DFT results

* CoIr2NiSi2 [I-4, No. 82]: r2SCAN meta-GGA ρ_calc 11.43 g/cm3, mean nearest-neighbor separation 2.335 Å, unit cell dimension a 5.454 Å, c 10.91 Å, Ir–neighbour distance averaged over the 4 closest atoms 2.378 Å, Co–neighbour distance averaged over the 4 closest atoms 2.340 Å
* Ta2Nb2S7Se [P3m1]: HSE06 hybrid DFT calculated electronic band gap 0.00 eV
* 3R-MoS2 [R3m], +3% uniaxial strain along [11-20]: GFN1-xTB (tight binding) (remark: doubtful: it relaxed to a cell whose proportions differ from the given one's by over 8%) energy relative to the unstrained structure 6.253 meV per atom, uniaxial stress (tension positive) 3.647 GPa
* TiCu5 [Cmmm]: DFT (PBEsol) formation energy 0.01 eV atom⁻¹
* La2NiO2 [I4/mmm, No. 139]: r²SCAN+rVV10 calculated electronic band gap 0.00 eV
* Ta4SiC2As [P-6m2]: DFT (PBEsol) elastic constant C33 389.0 GPa, elastic constant C44 210.3 GPa, VRH Poisson's ratio 0.261, longitudinal wave velocity of the polycrystalline aggregate 5.719 km/s, transverse wave speed cT in a polycrystalline solid 3.250 km/s, Debye temperature ΘD from the average sound velocity 449.1 K
* FeRu2Al [R-3m, No. 166]: DFT (PBEsol) transverse wave speed cT in a polycrystalline solid 3.643 km/s, Debye temperature ΘD from the average sound velocity 516.2 K
* BaAl2Se4 [Cccm, No. 66]: r2SCAN meta-GGA largest normal-mode wavenumber at the simulation cell's Brillouin-zone center 434.9 cm^-1
* HfV5C3N3 [P3m1]: r2SCAN meta-GGA ρ_calc 7.623 g/cm3, mean nearest-neighbor separation 2.062 Å, unit cell dimension a 2.892 Å, c 15.38 Å, mean distance d_avg of the 6 nearest atoms from the V site 2.079 Å
* MgNbVO2F8 [Cm, No. 8], +2.4% [100] uniaxial strain: DD-PBE0 calculated electronic band gap 7.66 eV
* MgCdSnSe2S [Cm, No. 8]: DFT (PBEsol) mean atomic volume 22.2 Å^3/atom
* AuSn [Pnma, No. 62]: HSE06 hybrid DFT (remark: without LO-TO splitting) top zone-centre optical mode 140 cm^-1